* Ba8NiAg2 (C2/m): r2SCAN+rVV10 Ba 5d partial density of states at the Fermi level per eV per Ba atom 0.71, Ni 3d partial density of states at the Fermi level per eV per Ni atom 0.15, Ag 4d partial density of states at the Fermi level per eV per Ag atom 0.018
* RbFeTeO6 (P312): r2SCAN+U valence-band effective DOS at room temperature 1.5e+21 per cm³, VB1–VB2 splitting in the spin channel of the VBM 0.03 eV, energy separation between the spin-up and spin-down valence-band maxima 0.07 eV
* CaCrIn₅ (#123): r2SCAN first-neighbor distance r(Cr–In) 2.84 Å, minimum In–In interatomic distance 3.08 Å, first-neighbor distance r(Ca–In) 3.27 Å
* Ba₂PdAu₄Ge₃ (#115): r2SCAN spectral position of the reflectivity minimum 690 nm, reflectance at the dip 44 %